hydroxylated wurtzite ZnO(0001), with 5.6 bridging OH per nm², surface Zn atom (bonded to 3 O, and to O of the adsorbate; 1.5 Å below the adsorbate-free surface's top heavy atom) beside the adsorbed product of the step O-Sn(iPr)(NMe2)2* + H2O → O-Sn(iPr)(NMe2)(OH)* + HNMe2 (earlier: Sn(iPr)(NMe2)3 binds at O-H and loses NMe2 as HNMe2), coverage 0.92 per nm² by PBEsol ΔSCF on r²SCAN+rVV10 geometries (remark: its lab check passed, but had no case like this; the slab has an unscreened polarization field; the slab's own field lowers the top's lines by roughly 0.2 eV against the substrate's; the product may have lower forms) -> zinc 2p3/2 core-electron binding energy shift (ΔCEBE) from the same level in the substrate -0.10 eV